DFT results

rock salt AlN with Sr on 4.17% of the cation sites and Ti on 4.17% of the cation sites, stress-free, one quasi-random Al44Sr2Ti2N48 cell
functional: HSE06 on r2SCAN+rVV10 geometries
remark: the same calculation in r2SCAN+rVV10 missed its lab check
energy relative to the wurtzite phase: 351.4 meV per formula unit

orthorhombic HfO2 (space group Pca2_1), La–F complex (La_Hf–F_O), charge -1, spin 1/2, on the O site with 3 Hf at a mean 2.10 Å, about C1 symmetry, nucleus: Hf with 6 O at 2.07 to 2.40 Å and 1 F at 2.15 Å, with the most spin
functional: hybrid DFT (HSE06)
remark: this charge is never the stable one; the electron may be partly the host's own
net spin on the atom (in its Voronoi cell): 0.279 electrons
net s spin on the atom (in its PAW sphere): 0.002 electrons
net p spin on the atom (in its PAW sphere): 0.004 electrons
net d spin on the atom (in its PAW sphere): 0.233 electrons

4H-SiC (space group P63mc), Be on Si's site, 4H polytype, charge 0, spin 1, on the hexagonal site of Si, about Cs symmetry
functional: hybrid DFT (HSE06)
remark: such values missed their lab check; not corrected for spin contamination
zero-field splitting D (spin-spin part only): 2030 MHz
size of the zero-field splitting E (spin-spin part only): 423 MHz

fluorinated monoclinic HfO2(-111) surface at a F coverage of 18.3 nm⁻², reaction Hf(CF3COO)4* → Hf vacancy + Hf(CF3COO)4(g) at a top Hf atom (originally bonded to 6 F; already out on the surface, 6.3 Å from its lattice site), after surface restructuring, in a cell of 1.31 nm²
functional: ωB97M-V//r2SCAN+rVV10
remark: not checked against measurements; crowded by its periodic images; includes a rearrangement of the surface; the surface has many rebuilt forms, and lower ones may exist; the surface is metastable, as it has a lower form
desorption energy of the etch product: 5.04 eV

sellaite (MgF2), Mg-site Pt
functional: DFT (r2SCAN)
remark: this charge state isn't settled
distance from the Pt atom to its nearest neighbour, F (charge -2): 2.00 Å
displacement of the Pt atom from the lattice site (charge -2): 1.15 Å
distance from the Pt atom to its nearest neighbour, F (charge -4): 2.55 Å
displacement of the Pt atom from the lattice site (charge -4): 1.71 Å

InP, In-site Pt, most stable configuration of each charge state
functional: DFT (r2SCAN)
remark: the spin is unsure
isotropic principal value of the elastic dipole (positive if it expands the crystal) (charge 0): -5.8 eV

RuCl4 on Si-precovered Ru(0001) (11.8 Si/nm²), simulation cell of 1.02 nm² in the surface plane
functional: rev-vdW-DF2
remark: this method missed its lab check on clean surfaces; it may split as it lands; the layer has a lower arrangement that the search missed
adsorption energy (negative if bound): -5.38 eV
change in adsorption energy from the clean surface (positive if weaker): 0.78 eV

NaCl-type Al0.67Sc0.33N with 2.08% Zn and 2.08% Si substitution on the cation sublattice, fully relaxed, single Al30Sc16SiZnN48 SQS
functional: r2SCAN+rVV10
volume per cation site: 18.72 Å³